DFT results

monoclinic GdBiO₄(001) surface (P2₁/c, monoclinic), 11.6 Å film | r2SCAN | ionisation energy: 6.1 eV
Ga4AlAs3Sb2 (R3m), (11-20) surface, 4.1 Å film | r2SCAN | ionisation energy: 5.4 eV